First-principles data

According to vdW-DF3-opt2, Li2Ba2AsBi in Amm2, no. 38 (remark: doubtful: it includes the strain energy of another functional's geometry) has a ΔE relative to the P-6m2 configuration of -0.518 meV atom⁻¹.